Computed values

amorphous Si75Sr25 oxide by r2SCAN (remark: a learned potential made the glass) => per-atom formation energy -3.024 eV atom⁻¹
Ge₄₉Sb₇Se₂₂Te₂₂ glass by r²SCAN+rVV10 (remark: a learned potential made the glass) => mass density 5.23 g cm⁻³